Calculated properties

According to r2SCAN-D4/SMD//B3LYP-D4, the aqueous cleavage of the Si-N bond of Si(OH)3-N(CH3)SiH3 (a cluster model of SiCN) by OH⁻ (3 further explicit waters, etchant at 1 mol/L, associative path) (remark: this method missed its lab check; the change with temperature is unreliable; ωB97M-V's Si-N barriers are far below those from measured etch rates) has a log10 of the pseudo-first-order Eyring rate constant per bond in s⁻¹ at 80 °C and 1 mol/L etchant of 3.4.

According to ωB97M-V/C-PCM//B3LYP-D4, the cleavage of the Ga–As bond by aqueous OH⁻ in the Ga(OH)2(H2O)-AsH2 cluster model of GaAs (etchant 1 mol dm⁻³, 1 additional explicit solvent water, hydrolytic cleavage) (remark: this method missed its lab check; the change with temperature is unreliable; the metal has fewer neighbors than in many solids, so may react far more easily than its film; the metal may hold too few waters; with so few waters the barrier may be far off; ωB97M-V's barriers on metals are below measured ones) has a log10 of the pseudo-first-order Eyring rate constant per bond in s⁻¹ at 80 °C and 1 mol/L etchant of 0.1.

According to ωB97M-V/C-PCM//B3LYP-D4, the HF-mediated aqueous cleavage, with H3O⁺, of the Si-Si bond of SiH2-Si on a cage edge, in a ten-atom silicon cluster model capped with H mimicking a (100) face (adduct-free direct pathway, 1 M etchant as a preformed complex, 3 added explicit waters) (remark: this method missed its lab check; the change with temperature is unreliable) has a base-10 logarithm of the per-bond Eyring rate in s⁻¹ at 80 °C and a pre-associated etchant concentration of 1 mol L⁻¹ of -11.0.

At the r2SCAN-D4/SMD//B3LYP-D4 level, the aqueous cleavage of the Si-O bond of Si(CF3)(OH)2-OSiH3 (a cluster model of a low-k film or a silane's monolayer) by F⁻ (3 further explicit waters, etchant at 1 mol/L, associative path) (remark: this method missed its lab check; the change with temperature is unreliable) shows a log10 of the pseudo-first-order Eyring rate constant per bond in s⁻¹ at 80 °C and 1 mol/L etchant of 2.8.

At the LC-ωPBE-D3(BJ)/SMD//B3LYP-D4 level, the aqueous cleavage of the Si-O bond of Si(OSi(OH)3)F2-OSi(OH)3 (a cluster model of SiO2) by acid hydrolysis with H3O⁺ (3 further explicit waters, etchant at 1 mol/L, associative path) (remark: this method missed its lab check; the change with temperature is unreliable; probably too high, as the hydronium must stay beside the bond) shows a log10 of the pseudo-first-order Eyring rate constant per bond in s⁻¹ at 80 °C and 1 mol/L etchant of -0.6 and a log10 of the pseudo-first-order Eyring rate constant per bond in s⁻¹ at 160 °C and 1 mol/L etchant of -0.2.

At the PBE0-D3(BJ)/SMD//B3LYP-D4 level, the aqueous cleavage of the Si-N bond of Si(OH)3-NHSiH3 (a cluster model of silicon nitride) by OH⁻ (2 further explicit waters, etchant at 1 mol/L, associative path) (remark: this method missed its lab check; the change with temperature is unreliable; ωB97M-V's Si-N barriers are far below those from measured etch rates) shows a log10 of the pseudo-first-order Eyring rate constant per bond in s⁻¹ at 80 °C and 1 mol/L etchant of 4.4.

According to ωB97M-V/C-PCM//B3LYP-D4, the oxidative attack of aqueous HO2⁻ on the Ge–Si bond of the GeH(SiH3)(OH)–SiH3 cluster model of SiGe (reactants plus 3 explicit H2O, etchant conc. 1 M, multistep oxidative route) (remark: this method missed its lab check; the change with temperature is unreliable; ωB97M-V's barriers for Ge and SiGe are far above those from measured etch rates) has a log10 of the pseudo-first-order Eyring rate constant per bond in s⁻¹ at 80 °C and 1 mol/L etchant of 6.9.

At the PBE0-D3(BJ)/SMD//B3LYP-D4 level, the aqueous cleavage of the Si-H bond of SiH(CH3)2-H (a cluster model of hydrogen-rich SiC or SiCO) by F⁻ (3 additional explicit H₂O, etchant at 1 mol L⁻¹, associative reaction path) (remark: this method missed its lab check; the change with temperature is unreliable) shows a log10 of the pseudo-first-order Eyring rate constant per bond in s⁻¹ at 80 °C and 1 mol/L etchant of -3.2.